Computed values

According to DFT-PBE, hexagonal TaNb2N3 (P-6m2, #187) has a second-order elastic constant C44 of 220.9 GPa.